When Ti incorporated on the Al sublattice (TiAl) in ordered Ga₀.₇₅Al₀.₂₅P (space group #215) (ordered alloy) is calculated with DD-RSH-CAM, the nearest-neighbour distance dNN of Ti (neighbour: P), charge 0 is 2.44 Å, the off-centre displacement of the Ti atom at charge 0 is 0.01 Å, the nearest-neighbour distance dNN of Ti (neighbour: P), charge -1 is 2.47 Å and the off-centre displacement of the Ti atom at charge -1 is 0.01 Å.